Simulation summary

- Ga2Al2BAs5 (Cm), neutral B interstitial, 30-atom cell, from the pure elements: r2SCAN formation energy E$_{f}$ 1.91 eV
- As$_{2}$GaIn$_{5}$P$_{4}$ (P3m1, #156), neutral arsenic self-interstitial, 36-atom supercell, elemental reference states: MS0 (remark: doubtful: it includes the strain energy of another functional's geometry) formation energy E$_{f}$ 2.21 eV
- Pt$_{3}$Se$_{8}$Sn (P2/m, #10), neutral platinum vacancy defect (site 2 of 3), 24-atom supercell, elemental reference states: HSE06+D3(BJ) (remark: doubtful: it includes the strain energy of another functional's geometry) formation energy E$_{f}$ 4.17 eV
- BiC$_{2}$Hf$_{4}$Sn (P$\bar{6}$m2, #187), neutral bismuth antisite on the tin site, 32-atom supercell, elemental reference states: MS-B86bl (remark: doubtful: it includes the strain energy of another functional's geometry) formation energy E$_{f}$ 0.66 eV
- SrZn3Ga2 (P6/mmm), neutral Ga vacancy, 36-atom cell, from the pure elements: r2SCAN+SOC (remark: doubtful: it includes the strain energy of another functional's geometry) formation energy E$_{f}$ 0.33 eV
- Cu$_{4}$Se$_{5}$Te (Pmmn, #59), neutral selenium vacancy defect (next to 4 Cu), 40-atom supercell, elemental reference states: HSE06 (remark: doubtful: it includes the strain energy of another functional's geometry) formation energy E$_{f}$ 0.24 eV
- MoNbTaW (F$\bar{4}$3m, #216), neutral molybdenum vacancy defect, 32-atom supercell, elemental reference states: MACE-MPA-0 (machine-learned potential) formation energy E$_{f}$ 2.95 eV
- Co$_{2}$CuTi (P4/mmm, #123), neutral cobalt vacancy defect, 32-atom supercell, elemental reference states: PBEsol formation energy E$_{f}$ 1.58 eV